| Compound | System | Functional | Remark | Log10 of the desorption rate constant in s⁻¹ (200 °C) | Log10 of the desorption rate constant in s⁻¹ (300 °C) | Log10 of the desorption rate constant in s⁻¹ (400 °C) |
|---|---|---|---|---|---|---|
| Al(Me-amd)(CH3)2 adsorbed on Al/Cu-terminated η2-CuAl(001) (axes b < c < a) | Me-amd: N,N'-dimethylacetamidinate | detailed balance with unit sticking on rev-vdW-DF2 | this method missed its lab check on binding energies | 1.5 | 5.0 | 7.4 |
| NO adsorbed on the TiSi2 (131) facet terminated by silicon and titanium (C54 structure, a axis shortest, c axis longest) | - | detailed balance with unit sticking on optB88-vdW//rev-vdW-DF2 | the same calculation in rev-vdW-DF2 missed its lab check on binding energies | -22.5 | -15.6 | -10.7 |
| CH3OH* on Rh(100) | - | detailed balance with unit sticking on rev-vdW-DF2 | this method missed its lab check on binding energies | 9.3 | 10.3 | 11.0 |
| cyclo[CH2CH2CH2CH2CH2] adsorbed on Al-terminated NiAl(100) | - | detailed balance with unit sticking on rev-vdW-DF2 | this method missed its lab check on binding energies | 11.6 | 12.2 | 12.6 |
| SiH3F adsorbed on Ni/Si-terminated NiSi(010) (axes b < a < c) | - | detailed balance with unit sticking on optB88-vdW//rev-vdW-DF2 | the same calculation in rev-vdW-DF2 missed its lab check on binding energies | 8.6 | 9.9 | 10.9 |
| 1,3-cyclohexadiene on the Ir(100) surface | chd: 1,3-cyclohexadiene | detailed balance with unit sticking on r²SCAN+rVV10//rev-vdW-DF2 | the same calculation in rev-vdW-DF2 missed its lab check on binding energies | -17.4 | -11.2 | -6.8 |
| Al(CH3)Cl2 adsorbate on D0₂₃-type ZrAl3(110), Al termination | - | detailed balance with unit sticking on RPBE//rev-vdW-DF2 | the same calculation in rev-vdW-DF2 missed its lab check on binding energies | 6.0 | 7.8 | 9.1 |
| CH3NH2 on θ-CuAl2(101), Al/Cu termination | - | detailed balance with unit sticking on RPBE//rev-vdW-DF2 | the same calculation in rev-vdW-DF2 missed its lab check on binding energies | 11.2 | 12.1 | 12.6 |